ωB97M-V/SMD//B3LYP-D4 gives the third transition state in the aqueous cleavage of the Si-N bond of Si(NH2)2(OH)-N(SiH3)2 (a cluster model of silicon nitride) by HF with H3PO4 (3 further explicit waters, etchant at 1 mol/L, its parts already together, associative path; at this point: Si-F forms and 2 H transfers) a Wiberg index of the scissile Si–N bond to the leaving group of 0.70, an IAO-derived charge of the silicon center of 1.79 e, an IAO charge on the leaving N of -1.33 e and a Wiberg bond index (WBI) for the incipient Si–F bond of 0.11.
ωB97M-V/SMD//B3LYP-D4 predicts that the third intermediate in the aqueous cleavage of the Si-N bond of Si(NH2)(OH)2-NHSiH3 (a cluster model of silicon nitride) by HF with H3PO4 (3 further explicit waters, etchant at 1 mol/L, its parts already together, associative path; at this point: adduct) has a Wiberg index of the scissile Si–N bond to the leaving group of 0.44, an IAO-derived charge of the silicon center of 1.83 e, an IAO charge on the leaving N of -0.93 e and a Wiberg bond order of the new Si–F bond of 0.51.
ωB97M-V/SMD//B3LYP-D4 predicts that the second intermediate in the aqueous cleavage of the Si-N bond of Si(NH2)2(OH)-NHSiH3 (a cluster model of silicon nitride) by HF2⁻ (4 further explicit waters, etchant at 1 mol/L, associative path; at this point: adduct) has a Wiberg index of the scissile Si–N bond to the leaving group of 0.44, an IAO-derived charge of the silicon center of 1.83 e, an IAO charge on the leaving N of -0.97 e and a Wiberg bond order of the new Si–F bond of 0.50.
ωB97M-V/SMD//B3LYP-D4 predicts that the sixth transition state in the aqueous cleavage of the Si-N bond of Si(NH2)F2-NHSiH3 (a cluster model of silicon nitride) by HF with H3PO4 (3 further explicit waters, etchant at 1 mol/L, its parts already together, associative path; at this point: Si-N breaks and H transfer) has a Wiberg index of the scissile Si–N bond to the leaving group of 0.05, an IAO-derived charge of the silicon center of 2.00 e and an IAO charge on the leaving N of -1.02 e.
ωB97M-V/SMD//B3LYP-D4 gives the fourth transition state in the aqueous cleavage of the Si-N bond of SiF3-NHSi(NH2)3 (a cluster model of silicon nitride) by water (3 further explicit waters, in pure water, associative path; at this point: Si-N breaks and H transfer) a Wiberg index of the scissile Si–N bond to the leaving group of 0.37, an IAO-derived charge of the silicon center of 1.98 e and an IAO charge on the leaving N of -0.97 e.
ωB97M-V/SMD//B3LYP-D4 predicts that transition state 3 of H3O⁺-promoted hydrolytic cleavage of the Si-N bond in the silicon nitride model cluster Si(NH2)2(OH)-NHSiH3, aqueous (6 further explicit waters, etchant at 1 mol/L, associative path; at this point: 2 H transfers) has a Wiberg index of the scissile Si–N bond to the leaving group of 0.76, an IAO-derived charge of the silicon center of 1.77 e and an IAO charge on the leaving N of -1.18 e.
ωB97M-V/SMD//B3LYP-D4 gives the second transition state in the aqueous cleavage of the Si-N bond of SiF2-NH in the ring SiF2NH(SiH2NH)3 (a cluster model of silicon nitride) by HF (3 further explicit waters, etchant at 1 mol/L, associative path; at this point: H transfer) a Wiberg index of the scissile Si–N bond to the leaving group of 0.63, an IAO-derived charge of the silicon center of 1.92 e and an IAO charge on the leaving N of -1.10 e.
ωB97M-V/SMD//B3LYP-D4 predicts that the second intermediate in the aqueous cleavage of the Si-N bond of Si(NH2)2(OH)-N(SiH3)2 (a cluster model of silicon nitride) by two HF (3 further explicit waters, etchant at 1 mol/L, its parts already together, associative path; at this point: adduct) has a Wiberg index of the scissile Si–N bond to the leaving group of 0.69, an IAO-derived charge of the silicon center of 1.85 e, an IAO charge on the leaving N of -1.35 e and a Wiberg bond order of the new Si–F bond of 0.59.
ωB97M-V/SMD//B3LYP-D4 gives the third transition state in the aqueous cleavage of the Si-N bond of SiF3-NHSiH3 (a cluster model of silicon nitride) by HF (6 further explicit waters, etchant at 1 mol/L, associative path; at this point: Si-O forms) a Wiberg index of the scissile Si–N bond to the leaving group of 0.56, an IAO-derived charge of the silicon center of 2.03 e and an IAO charge on the leaving N of -0.97 e.
ωB97M-V/SMD//B3LYP-D4 gives transition state 2 for Si-N bond breaking in the silicon nitride model cluster SiF3-NHSiH3 by H3O⁺ in aqueous acid (6 further explicit waters, etchant at 1 mol/L, associative path; at this point: H transfer) a Wiberg index of the scissile Si–N bond to the leaving group of 0.74, an IAO-derived charge of the silicon center of 1.97 e and an IAO charge on the leaving N of -1.18 e.
ωB97M-V/SMD//B3LYP-D4 predicts that the first transition state in the aqueous cleavage of the Si-N bond of Si(OSiH3)3-NHSiH3 (a cluster model of silicon oxynitride) by water (helped by NH3) (3 further explicit waters, etchant at 1 mol/L, associative path; at this point: Si-O forms) has a Wiberg index of the scissile Si–N bond to the leaving group of 0.79, an IAO-derived charge of the silicon center of 1.83 e, an IAO charge on the leaving N of -1.17 e and a Wiberg bond index (WBI) for the incipient Si–O bond of 0.22.
ωB97M-V/SMD//B3LYP-D4 gives INT2 on the aqueous-phase pathway for Si–N bond breaking by H3PO4 in the Si(NHSiH3)(NH2)2-NH2 cluster model of silicon nitride (3 further explicit waters, etchant at 1 mol/L, associative path; at this point: adduct) a Wiberg index of the scissile Si–N bond to the leaving group of 0.75, an IAO charge on the leaving N of -0.99 e and a Wiberg bond order of the new Si–O bond of 0.42.